Relaxed structures from a DFT study of a Si vacancy near the interface of HfO2/SiO2 on Si(001)

They can include metastable forms and reference structures, such as a clean host or a free molecule. Learned potentials proposed many of the starting structures, and made any amorphous part.

A periodic cell (H4Hf33O130Si121, charge -1, net moment 1 μB), relaxed in HSE06:
288
Lattice="10.8885 0 0 0 10.8885 0 1.0762 -0.3654 37.9438" pbc="T T T"
O 2.845 2.715 0.137
O 8.307 8.103 0.19
Si 4.023 3.835 0.292
Si 9.453 9.253 0.266
Si 1.589 1.716 0.423
Si 1.994 7.041 0.378
Si 4.089 9.377 0.422
Si 7.191 6.965 0.496
Si 7.498 1.783 0.58
Si 9.162 3.558 0.616
Si 0.229 8.133 1.542
Si 2.815 0.039 1.617
Si 8.47 0.002 1.714
Si 5.659 2.765 1.656
Si 3.016 5.449 1.715
Si 5.619 8.182 1.739
Si 0.09 2.749 1.849
Si 8.292 5.373 1.791
Si 4.255 1.367 2.975
Si 9.767 6.781 2.989
Si 1.512 9.521 2.995
Si 7.017 9.559 3.043
Si 1.544 4.148 3.063
Si 4.329 6.79 3.124
Si 9.768 1.283 3.189
Si 6.91 4.094 3.152
Si 5.611 0.015 4.375
Si 2.91 2.728 4.367
Si 8.33 2.697 4.431
Si 0.193 5.479 4.429
Si 8.384 8.148 4.359
Si 2.894 8.178 4.375
Si 5.63 5.453 4.529
Si 0.238 10.825 4.487
Si 1.588 1.363 5.777
Si 6.958 1.353 5.77
Si 4.231 4.069 5.789
Si 9.712 4.084 5.765
Si 1.543 6.838 5.767
Si 7.041 6.821 5.799
Si 4.263 9.534 5.751
Si 9.711 9.484 5.778
Si 8.336 -0.021 7.09
Si 5.608 2.714 7.128
Si 11.084 2.72 7.113
Si 2.883 5.461 7.108
Si 5.636 8.18 7.118
Si 11.07 8.155 7.148
Si 2.928 0.007 7.15
Si 8.377 5.44 7.163
Si 9.697 1.342 8.439
Si 4.281 1.367 8.521
Si 1.544 4.107 8.472
Si 6.973 4.065 8.48
Si 4.255 6.805 8.462
Si 9.731 6.813 8.534
Si 1.539 9.524 8.491
Si 6.998 9.535 8.483
Si 11.026 -0.02 9.819
Si 8.325 2.664 9.81
Si 2.922 2.78 9.833
Si 5.601 5.439 9.812
Si 2.913 8.169 9.844
Si 5.666 0.007 9.851
Si 11.098 5.446 9.865
Si 8.338 8.179 9.867
Si 1.517 1.382 11.081
Si 9.648 4.087 11.109
Si 4.324 4.078 11.247
Si 1.576 6.815 11.241
Si 6.965 6.776 11.166
Si 4.314 9.521 11.182
Si 6.979 1.352 11.264
Si 9.668 9.556 11.266
Si 2.949 0.096 12.393
Si 10.995 2.696 12.407
Si 8.171 5.277 12.475
Si 5.825 2.872 12.621
Si 3.006 5.501 12.606
Si 5.654 8.136 12.576
Si 11.032 8.152 12.565
Si 8.28 -0.021 12.716
Si 1.494 4.072 13.677
Si 1.587 9.623 13.709
Si 4.333 1.386 13.827
Si 9.555 6.736 13.785
Si 9.58 1.544 13.935
Si 4.428 6.786 14.082
Si 6.942 9.406 14.129
Si 2.633 2.534 14.98
Si 10.868 5.25 14.986
Si 0.454 0.303 15.097
Si 3.254 8.746 15.168
Si 5.047 10.415 15.152
Si 8.479 3.308 15.261
O 7.206 4.383 15.264
Si 6.366 5.813 15.394
Si 8.033 7.612 15.393
O 1.564 1.422 15.53
O 9.803 4.181 15.684
H 0.743 5.956 16.044
O 3.085 3.338 16.332
O 8.111 2.316 16.515
O 11.125 10.352 16.502
H 5.332 -0.071 16.562
O 2.419 8.71 16.633
O 5.531 5.667 16.812
O 8.697 7.869 16.93
Si 1.204 9.441 17.443
Si 2.649 3.452 17.874
Si 7.884 2.754 18.045
O 1.123 4.034 18.042
O 10.082 5.926 18.039
O 6.504 3.591 18.118
Si 5.415 4.776 18.14
Si 9.715 7.495 18.142
O 11.09 8.348 18.106
O 9.277 3.475 18.519
O 3.876 4.353 18.479
O 2.728 1.996 18.569
Si 10.556 4.5 18.637
O 1.895 10.343 18.614
O 7.534 1.476 18.948
O 5.933 5.674 19.387
Si 2.071 0.828 19.454
O 9.003 7.752 19.624
O 0.585 1.358 19.876
O 6.716 10.071 19.98
Si 7.58 0.544 20.243
O 10.776 4.711 20.222
O 9.172 0.261 20.469
O 2.933 0.611 20.809
Si 6.4 5.199 20.855
Si 10.433 1.059 21.044
O 7.844 4.544 21.11
Si 9.213 7.989 21.213
Hf 6.033 8.789 21.286
O 5.299 4.155 21.465
O 7.102 1.214 21.628
O 6.393 6.657 21.587
O 10.374 8.945 21.617
O 3.277 5.772 21.681
Hf 9.747 4.482 21.812
O 10.057 2.422 21.916
O 4.188 8.238 21.905
O 7.875 8.56 22.05
O 9.339 6.581 22.076
O 1.591 7.721 22.147
O 2.855 3.168 22.165
Si 3.902 4.377 22.205
O 11.111 0.298 22.311
Si 3.046 7.2 22.381
O 5.461 10.247 22.569
Hf 3.13 1.051 22.718
Hf 0.726 9.249 23.116
O 11.295 4.821 23.16
O 2.627 9.981 23.267
Hf 7.604 6.642 23.353
Hf 6.597 0.856 23.507
O 4.887 1.917 23.551
O 1.612 1.834 23.727
O 6.49 5.011 23.846
Hf 10.46 1.556 23.937
O 3.857 4.598 23.861
O 8.427 1.99 24.01
O 8.874 4.884 23.969
O 3.369 7.216 24.053
O 5.903 7.613 24.092
Hf 4.472 9.204 24.125
Hf 1.858 3.84 24.183
Hf 10.446 6.049 24.737
O 11.492 7.841 24.656
O 10.657 10.621 24.721
O 8.759 7.463 24.802
O 6.243 10.168 24.889
Hf 7.52 3.614 25.024
Hf 5.06 5.921 25.004
O 3.733 0.324 25.09
O 11.02 3.066 25.259
O 6.58 1.689 25.513
O 1.392 5.492 25.467
Hf 4.543 2.187 25.687
O 2.726 3.015 25.9
O 5.599 4.009 25.95
Hf 2.177 7.326 26.014
O 3.725 8.78 26.03
O 6.719 6.272 26.342
O 3.77 6.032 26.518
O 8.629 9.778 26.526
O 9.808 6.006 26.616
Hf 6.847 -0.233 26.747
Hf 8.319 7.588 26.793
Hf 10.55 10.439 26.781
O 1.475 0.778 26.859
O 8.001 3.759 26.921
O 1.297 9.128 26.876
Hf 3.041 10.477 26.916
O 9.946 1.463 27.047
Hf 0.952 2.716 27.162
O 4.705 0.923 27.352
O 6.518 8.841 27.564
Hf 6.525 4.923 27.907
O 9.986 7.939 28.032
O 1.96 6.912 28.071
O 7.272 1.149 28.178
O 10.401 3.917 28.206
O 2.251 3.793 28.324
Hf 8.888 2.501 28.384
O 4.917 3.704 28.494
Hf 3.395 5.474 28.501
O 8.041 6.175 28.556
Hf 9.973 5.86 28.752
O 5.231 6.413 28.851
O 2.788 9.722 28.884
O 10.638 10.334 28.863
Hf 0.845 8.515 28.978
Hf 5.603 1.89 29.2
O 0.931 1.872 29.36
O 7.31 3.466 29.414
Hf 5.775 8.35 29.391
O 5.415 10.502 29.655
O 3.737 1.518 29.899
O 11.083 6.936 30.112
Hf 2.363 2.978 30.205
O 9.279 1.871 30.271
O 2.899 5.112 30.381
O 7.385 8.224 30.374
Hf 3.621 10.38 30.532
Hf 10.901 0.486 30.582
O 9.553 4.647 30.761
O 4.429 8.498 30.903
O 0.905 9.36 30.884
O 5.861 2.494 31.247
Hf 7.936 3.241 31.404
O 1.949 0.847 31.603
O 1.072 3.686 31.669
Si 7.724 8.406 31.94
Si 10.592 4.494 31.977
O 3.519 3.39 32.061
O 7.077 4.921 32.087
Hf 11.171 7.864 32.145
O 9.182 7.84 32.186
O 9.888 0.096 32.275
O 2.41 7.215 32.258
O 7.479 9.948 32.326
Si 4.835 2.595 32.514
Hf 2.527 5.189 32.465
O 7.825 1.703 32.627
O 11.253 5.812 32.617
O 3.212 9.839 32.702
O 6.52 7.587 32.755
Si 8.422 0.246 32.93
O 4.25 1.113 32.867
O 4.741 5.955 32.947
Si 2.741 0.472 32.995
Hf 4.065 7.956 32.967
O 9.783 3.591 33.087
Si 6.388 5.939 33.098
O 5.431 3.298 33.854
O 11.18 8.712 33.932
O 1.917 0.778 34.309
O 2.452 5.213 34.42
O 8.27 0.066 34.549
O 7.192 5.836 34.508
Si 9.99 3.431 34.75
O 3.424 7.623 34.816
O 11.514 2.876 35.086
O 9.262 7.45 35.241
O 3.486 2.513 35.326
O 8.795 2.497 35.256
O 9.628 4.901 35.296
Si 5.109 2.777 35.384
Si 2.45 6.461 35.445
Si 10.751 8.132 35.368
O 6.203 1.558 35.51
Si 1.955 1.939 35.455
Si 8.482 6.053 35.486
Si 7.815 1.236 35.567
O 11.831 6.984 35.715
O 5.429 3.777 36.626
O 10.796 9.206 36.609
O 1.865 1.242 36.907
O 2.864 5.894 36.905
O 7.85 5.995 36.973
O 8.148 0.783 37.065
H 10.704 3.598 37.218
H 5.81 9.581 37.151
O 4.079 7.884 37.887

A periodic cell (H4Hf33O130Si121, charge -2), relaxed in HSE06:
288
Lattice="10.8885 0 0 0 10.8885 0 1.0762 -0.3654 37.9438" pbc="T T T"
O 2.847 2.707 0.119
O 8.314 8.094 0.172
Si 4.024 3.828 0.299
Si 9.456 9.248 0.273
Si 1.593 1.71 0.429
Si 1.996 7.037 0.387
Si 4.091 9.369 0.432
Si 7.196 6.962 0.502
Si 7.497 1.776 0.59
Si 9.162 3.55 0.623
Si 2.817 0.032 1.626
Si 0.231 8.129 1.552
Si 8.47 -0.006 1.722
Si 5.658 2.756 1.663
Si 3.016 5.442 1.722
Si 5.623 8.176 1.748
Si 8.297 5.37 1.796
Si 0.094 2.743 1.854
Si 4.255 1.359 2.989
Si 9.77 6.776 3.002
Si 1.515 9.515 3.006
Si 1.546 4.14 3.075
Si 4.334 6.781 3.133
Si 7.019 9.551 3.056
Si 9.771 1.276 3.196
Si 6.913 4.088 3.154
Si 5.612 0.007 4.39
Si 2.911 2.721 4.383
Si 8.332 2.692 4.438
Si 0.197 5.472 4.444
Si 8.387 8.143 4.375
Si 2.899 8.17 4.386
Si 5.636 5.443 4.536
Si 0.24 10.82 4.497
Si 6.96 1.35 5.781
Si 1.586 1.356 5.794
Si 4.24 4.061 5.801
Si 9.712 4.077 5.778
Si 1.552 6.83 5.783
Si 7.044 6.81 5.812
Si 4.266 9.521 5.768
Si 9.714 9.482 5.794
Si 8.336 -0.021 7.108
Si 5.614 2.709 7.146
Si 11.081 2.716 7.133
Si 2.897 5.452 7.125
Si 5.641 8.164 7.136
Si 2.931 0.001 7.163
Si 8.378 5.431 7.181
Si 11.073 8.147 7.159
Si 4.284 1.359 8.536
Si 9.681 1.351 8.467
Si 1.554 4.1 8.484
Si 6.976 4.059 8.508
Si 4.275 6.781 8.494
Si 9.735 6.806 8.549
Si 1.541 9.516 8.502
Si 7.002 9.524 8.496
Si 11.02 -0.024 9.822
Si 2.921 8.156 9.849
Si 5.678 0.002 9.861
Si 8.312 2.67 9.862
Si 2.937 2.783 9.85
Si 5.618 5.417 9.869
Si 11.103 5.434 9.875
Si 8.333 8.164 9.884
Si 1.514 1.378 11.075
Si 9.638 4.123 11.143
Si 7.013 6.743 11.22
Si 1.583 6.807 11.248
Si 4.319 9.509 11.181
Si 6.929 1.366 11.305
Si 4.359 4.019 11.303
Si 9.666 9.553 11.27
Si 2.932 0.074 12.381
Si 10.991 2.698 12.397
Si 8.207 5.279 12.596
Si 3.014 5.478 12.599
Si 5.664 8.127 12.575
Si 11.055 8.172 12.569
Si 8.269 -0.017 12.708
Si 5.84 2.854 12.766
Si 1.491 4.065 13.678
Si 1.588 9.633 13.708
Si 4.296 1.343 13.798
Si 9.6 6.779 13.773
Si 9.566 1.554 13.921
Si 4.421 6.78 14.074
Si 6.94 9.412 14.13
Si 2.623 2.509 14.966
Si 10.869 5.261 14.978
Si 0.438 0.314 15.09
Si 5.03 10.404 15.144
Si 8.451 3.349 15.213
Si 3.251 8.737 15.158
O 7.162 4.389 15.374
Si 6.368 5.836 15.383
Si 8.05 7.621 15.373
O 1.53 1.438 15.563
O 9.781 4.212 15.675
H 0.759 5.924 16.055
O 3.101 3.322 16.317
O 8.124 2.332 16.488
O 11.111 10.348 16.496
H 5.304 -0.074 16.557
O 2.412 8.704 16.634
O 5.531 5.735 16.824
O 8.692 7.882 16.937
Si 1.198 9.443 17.426
Si 2.662 3.459 17.849
Si 7.889 2.772 18.006
O 1.134 4.036 18.036
O 10.089 5.938 18.047
O 6.515 3.621 18.124
Si 5.421 4.805 18.117
Si 9.715 7.506 18.131
O 11.088 8.362 18.123
O 9.282 3.481 18.516
O 3.885 4.364 18.462
O 2.741 2.013 18.575
Si 10.563 4.502 18.612
O 1.891 10.353 18.603
O 7.541 1.498 18.933
Si 2.072 0.837 19.43
O 5.921 5.689 19.392
O 9.004 7.753 19.629
O 0.589 1.371 19.87
O 6.723 10.087 19.976
Si 7.582 0.569 20.223
O 10.783 4.709 20.209
O 9.17 0.276 20.474
O 2.928 0.616 20.797
Si 6.396 5.203 20.845
Si 10.439 1.07 21.034
O 7.844 4.559 21.12
Si 9.215 7.992 21.21
Hf 6.041 8.79 21.262
O 5.302 4.157 21.469
O 7.096 1.234 21.613
O 6.386 6.658 21.593
O 10.366 8.956 21.632
O 3.279 5.78 21.681
Hf 9.755 4.491 21.787
O 10.063 2.43 21.917
O 4.197 8.247 21.918
O 7.871 8.557 22.045
O 9.349 6.587 22.084
O 1.597 7.734 22.142
O 2.85 3.18 22.16
Si 3.903 4.384 22.2
O 11.123 0.309 22.302
Si 3.05 7.208 22.379
O 5.48 10.242 22.558
Hf 3.12 1.06 22.694
Hf 0.731 9.261 23.112
O 11.294 4.827 23.156
Hf 7.603 6.638 23.343
O 2.635 9.993 23.264
Hf 6.597 0.863 23.487
O 4.88 1.912 23.539
O 1.614 1.842 23.725
O 6.488 5.008 23.849
Hf 10.462 1.565 23.925
O 3.858 4.6 23.858
O 8.428 1.992 24.007
O 8.873 4.888 23.976
O 3.369 7.219 24.052
O 5.905 7.61 24.101
Hf 4.481 9.206 24.113
Hf 1.858 3.847 24.176
Hf 10.445 6.058 24.725
O 11.494 7.851 24.652
O 10.661 10.631 24.715
O 8.755 7.468 24.797
O 6.246 10.173 24.88
Hf 7.523 3.616 25.02
Hf 5.061 5.922 25.003
O 3.737 0.326 25.1
O 11.02 3.07 25.256
O 6.578 1.693 25.502
O 1.39 5.499 25.461
Hf 4.541 2.187 25.675
O 2.727 3.021 25.897
O 5.6 4.011 25.955
Hf 2.178 7.332 26.007
O 3.727 8.783 26.024
O 6.719 6.277 26.345
O 3.769 6.034 26.516
O 8.633 9.783 26.52
O 9.81 6.014 26.61
Hf 6.852 -0.224 26.734
Hf 8.321 7.591 26.785
Hf 10.555 10.444 26.774
O 1.479 0.782 26.859
O 8.003 3.762 26.92
O 1.3 9.133 26.874
Hf 3.046 10.48 26.914
O 9.949 1.466 27.046
Hf 0.956 2.72 27.155
O 4.708 0.934 27.352
O 6.517 8.854 27.559
Hf 6.526 4.926 27.904
O 9.987 7.945 28.028
O 1.961 6.917 28.068
O 7.274 1.156 28.171
O 10.403 3.922 28.2
O 2.251 3.8 28.32
Hf 8.891 2.506 28.381
O 4.917 3.715 28.502
Hf 3.397 5.48 28.498
O 8.045 6.177 28.554
Hf 9.976 5.865 28.745
O 5.231 6.423 28.848
O 2.792 9.725 28.886
O 10.641 10.34 28.859
Hf 0.846 8.519 28.976
Hf 5.604 1.894 29.196
O 0.934 1.878 29.358
O 7.312 3.468 29.412
Hf 5.775 8.359 29.386
O 5.419 10.511 29.656
O 3.737 1.523 29.895
O 11.085 6.939 30.107
Hf 2.365 2.985 30.201
O 9.281 1.873 30.266
O 2.899 5.117 30.378
O 7.384 8.229 30.368
Hf 3.624 10.387 30.533
Hf 10.904 0.49 30.578
O 9.556 4.648 30.757
O 4.433 8.505 30.901
O 0.902 9.362 30.882
O 5.862 2.498 31.244
Hf 7.938 3.244 31.402
O 1.95 0.847 31.599
O 1.074 3.688 31.666
Si 7.725 8.408 31.935
Si 10.593 4.495 31.975
O 3.521 3.393 32.057
O 7.079 4.924 32.083
Hf 11.173 7.867 32.147
O 9.183 7.84 32.176
O 9.89 0.099 32.271
O 2.412 7.218 32.255
O 7.483 9.95 32.322
Si 4.836 2.598 32.513
Hf 2.528 5.191 32.465
O 7.826 1.702 32.619
O 11.255 5.814 32.612
O 3.212 9.841 32.7
O 6.524 7.589 32.751
Si 8.425 0.248 32.929
O 4.251 1.114 32.856
O 4.744 5.959 32.942
Si 2.741 0.474 32.994
Hf 4.066 7.958 32.968
O 9.784 3.592 33.083
Si 6.392 5.941 33.097
O 5.432 3.298 33.853
O 11.175 8.716 33.93
O 1.916 0.779 34.306
O 2.458 5.217 34.416
O 8.272 0.069 34.546
O 7.194 5.839 34.506
Si 9.991 3.432 34.751
O 3.426 7.624 34.812
O 11.516 2.876 35.079
O 8.793 2.498 35.246
O 9.261 7.45 35.232
O 3.486 2.512 35.314
O 9.629 4.904 35.289
Si 5.111 2.777 35.388
Si 2.453 6.462 35.449
Si 10.749 8.135 35.37
O 6.204 1.555 35.502
Si 1.957 1.937 35.458
Si 8.483 6.055 35.49
Si 7.816 1.236 35.57
O 11.83 6.982 35.698
O 5.432 3.775 36.626
O 10.801 9.204 36.61
O 1.868 1.237 36.904
O 2.862 5.896 36.905
O 7.851 5.993 36.973
O 8.154 0.784 37.063
H 10.692 3.58 37.216
H 5.809 9.574 37.158
O 4.084 7.875 37.886

A periodic cell (H4Hf33O130Si121, charge +2), relaxed in HSE06:
288
Lattice="10.8885 0 0 0 10.8885 0 1.0762 -0.3654 37.9438" pbc="T T T"
O 2.877 2.65 0.196
Si 4.048 3.781 0.292
O 8.34 8.042 0.261
Si 9.476 9.199 0.271
Si 1.605 1.663 0.41
Si 2.018 6.987 0.358
Si 4.124 9.327 0.434
Si 7.211 6.905 0.498
Si 7.521 1.731 0.563
Si 9.189 3.502 0.623
Si 0.257 8.071 1.543
Si 2.834 10.87 1.621
Si 5.685 2.703 1.662
Si 3.031 5.39 1.71
Si 8.488 10.835 1.712
Si 8.31 5.306 1.806
Si 5.644 8.119 1.754
Si 0.109 2.68 1.857
Si 4.284 1.297 2.98
Si 9.798 6.711 2.993
Si 1.543 9.448 3
Si 7.048 9.493 3.049
Si 1.571 4.077 3.063
Si 4.348 6.719 3.125
Si 9.792 1.209 3.192
Si 6.94 4.014 3.168
Si 8.358 2.608 4.445
Si 2.935 2.657 4.369
Si 0.22 5.397 4.437
Si 2.919 8.1 4.386
Si 8.416 8.08 4.364
Si 5.637 10.824 4.384
Si 5.65 5.38 4.53
Si 0.262 10.745 4.49
Si 6.999 1.248 5.789
Si 1.614 1.283 5.777
Si 4.262 3.989 5.794
Si 9.739 3.998 5.773
Si 1.576 6.749 5.78
Si 7.069 6.745 5.796
Si 4.296 9.446 5.762
Si 9.749 9.399 5.795
Si 0.214 2.624 7.122
Si 5.65 2.63 7.118
Si 2.925 5.378 7.128
Si 5.668 8.087 7.137
Si 2.95 10.806 7.145
Si 8.372 10.758 7.132
Si 8.399 5.359 7.161
Si 0.208 8.054 7.162
Si 9.729 1.248 8.474
Si 4.332 1.274 8.494
Si 1.563 4.025 8.466
Si 7.002 3.979 8.482
Si 4.304 6.712 8.498
Si 9.746 6.709 8.549
Si 1.576 9.423 8.489
Si 7.056 9.387 8.533
Si 8.368 2.625 9.825
Si 2.935 2.651 9.783
Si 11.051 10.733 9.827
Si 5.691 10.785 9.833
Si 5.66 5.336 9.858
Si 11.118 5.352 9.872
Si 2.959 8.088 9.856
Si 8.364 8.002 9.967
Si 1.587 1.24 11.04
Si 7.084 1.216 11.238
Si 4.262 4.032 11.232
Si 9.734 3.968 11.173
Si 1.582 6.745 11.217
Si 4.378 9.43 11.2
Si 6.99 6.576 11.345
Si 9.705 9.424 11.301
Si 2.998 -0.008 12.393
Si 5.408 2.344 12.372
Si 11.091 2.503 12.381
Si 2.889 5.381 12.616
Si 5.708 8.082 12.633
Si 11.121 8.081 12.613
Si 8.349 -0.119 12.734
Si 8.436 5.222 12.695
Si 1.444 3.93 13.709
O 7.86 4.104 13.848
Si 1.622 9.597 13.763
Si 9.751 1.335 13.943
Si 4.26 1.238 14.037
Si 9.764 6.703 13.975
Si 4.106 6.946 13.957
Si 7.004 9.388 14.158
Si 8.853 3.274 14.937
Si 2.589 2.518 15.123
Si 10.687 4.863 15.051
Si 0.519 0.196 15.196
Si 3.214 8.794 15.265
Si 5.119 10.307 15.283
Si 8.258 7.768 15.455
O 1.565 1.365 15.641
Si 5.525 6.214 15.589
O 7.042 6.635 15.698
O 8.04 2.745 16.246
H 0.496 5.208 16.289
O 3.016 3.374 16.427
O 11.163 10.238 16.565
H 5.404 -0.142 16.676
O 2.446 8.65 16.712
O 4.951 5.601 16.906
O 8.841 8.056 16.947
Si 1.242 9.381 17.577
Si 7.82 2.882 17.874
O 6.401 3.678 17.902
Si 2.551 3.389 17.997
O 10.022 5.952 17.987
O 1.051 4.003 18.125
Si 9.74 7.524 18.224
O 11.168 8.272 18.222
Si 5.24 4.72 18.271
O 9.225 3.539 18.368
O 2.653 1.885 18.523
O 7.483 1.558 18.726
O 3.77 4.215 18.698
Si 10.484 4.546 18.679
O 1.94 10.283 18.7
O 5.887 5.674 19.369
Si 2.049 0.788 19.543
O 8.948 7.79 19.618
O 11.445 1.32 19.883
O 6.646 10.182 19.879
Si 7.497 0.675 20.119
O 10.668 4.797 20.229
O 9.089 0.399 20.345
O 2.932 0.64 20.861
Si 6.384 5.28 20.88
Si 10.349 1.114 21.035
O 7.819 4.599 21.058
Si 9.182 8.066 21.219
Hf 6.008 8.918 21.262
O 7.008 1.346 21.497
O 5.281 4.236 21.465
O 6.403 6.764 21.533
O 10.388 8.997 21.516
O 3.268 5.841 21.649
O 4.18 8.308 21.839
O 10.027 2.502 21.867
Hf 9.685 4.536 21.878
O 7.858 8.691 22.019
O 9.288 6.663 22.069
O 1.581 7.79 22.106
O 2.847 3.228 22.163
Si 3.877 4.451 22.207
O 10.95 0.331 22.316
Si 3.039 7.276 22.347
O 5.414 10.361 22.526
Hf 3.135 1.114 22.788
O 11.274 4.892 23.143
Hf 0.697 9.297 23.09
O 2.582 10.034 23.25
Hf 6.583 0.965 23.446
Hf 7.575 6.755 23.366
O 4.891 2.029 23.545
O 1.555 1.886 23.677
O 6.474 5.109 23.806
O 8.394 2.077 23.934
O 3.826 4.688 23.851
O 8.853 4.953 23.939
Hf 10.423 1.601 23.953
O 3.365 7.301 24.015
O 5.886 7.711 24.071
Hf 4.451 9.29 24.11
Hf 1.832 3.899 24.174
O 11.476 7.895 24.622
O 10.646 -0.217 24.719
Hf 10.43 6.109 24.739
O 8.754 7.532 24.798
O 6.233 10.268 24.829
O 3.709 0.409 25.021
Hf 7.487 3.69 25.01
Hf 5.042 5.999 24.987
O 11 3.133 25.245
O 1.382 5.556 25.449
O 6.581 1.765 25.477
Hf 4.546 2.257 25.695
O 2.712 3.06 25.865
O 5.578 4.083 25.906
Hf 2.165 7.39 25.994
O 3.717 8.856 25.997
O 6.717 6.319 26.314
O 3.758 6.106 26.496
O 8.615 9.826 26.508
O 9.794 6.053 26.609
Hf 6.832 -0.185 26.712
O 1.461 0.832 26.837
Hf 8.306 7.646 26.799
Hf 10.534 10.483 26.776
O 7.983 3.808 26.9
O 1.285 9.174 26.855
Hf 3.022 10.534 26.902
O 9.93 1.512 27.015
Hf 0.935 2.767 27.152
O 4.702 0.945 27.312
O 6.508 8.886 27.536
Hf 6.515 4.972 27.897
O 1.949 6.96 28.05
O 9.973 7.985 28.027
O 7.259 1.191 28.143
O 10.383 3.96 28.195
O 2.247 3.837 28.299
Hf 8.872 2.541 28.367
O 4.917 3.72 28.444
Hf 3.378 5.525 28.478
O 8.027 6.223 28.548
Hf 9.959 5.901 28.748
O 5.22 6.449 28.827
O 2.781 9.771 28.852
O 10.635 10.378 28.851
Hf 0.838 8.556 28.965
Hf 5.602 1.922 29.189
O 0.926 1.918 29.342
O 7.301 3.505 29.401
Hf 5.773 8.391 29.375
O 5.408 10.534 29.634
O 3.733 1.55 29.876
O 11.078 6.974 30.103
Hf 2.365 3.016 30.183
O 9.265 1.899 30.251
O 2.904 5.147 30.359
O 7.378 8.252 30.364
Hf 3.613 10.41 30.512
Hf 10.9 0.526 30.568
O 9.55 4.67 30.769
O 4.425 8.528 30.886
O 0.913 9.394 30.87
O 5.868 2.51 31.237
Hf 7.936 3.265 31.391
O 1.95 0.88 31.591
O 1.083 3.722 31.656
Si 7.723 8.438 31.928
O 3.533 3.424 32.041
Si 10.6 4.52 31.977
O 7.083 4.937 32.096
Hf 11.17 7.894 32.126
O 9.184 7.881 32.182
O 9.894 0.12 32.26
O 2.414 7.245 32.251
O 7.474 9.983 32.308
Hf 2.535 5.219 32.441
Si 4.838 2.619 32.5
O 7.839 1.737 32.639
O 11.256 5.844 32.611
O 3.213 9.865 32.69
O 6.528 7.613 32.754
Si 8.428 0.27 32.911
O 4.247 1.145 32.869
O 4.746 5.983 32.941
Si 2.741 0.497 32.98
Hf 4.069 7.985 32.95
O 9.815 3.604 33.098
Si 6.393 5.967 33.093
O 5.43 3.308 33.857
O 11.191 8.706 33.944
O 1.923 0.791 34.305
O 2.454 5.212 34.405
O 8.292 0.069 34.535
O 7.194 5.855 34.514
Si 10.01 3.434 34.749
O 3.436 7.63 34.817
O 11.529 2.883 35.126
O 8.827 2.494 35.285
O 9.638 4.895 35.318
O 9.273 7.444 35.278
O 3.502 2.505 35.367
Si 5.125 2.766 35.373
Si 2.467 6.459 35.423
Si 10.768 8.115 35.367
Si 7.838 1.232 35.549
O 6.226 1.558 35.514
Si 1.968 1.938 35.453
Si 8.489 6.045 35.48
O 11.854 6.982 35.747
O 5.445 3.743 36.65
O 10.803 9.177 36.637
O 1.881 1.219 36.912
O 2.891 5.866 36.888
O 7.862 5.965 36.984
O 8.158 0.756 37.058
H 10.757 3.573 37.248
H 5.859 9.536 37.177
O 4.113 7.833 37.926
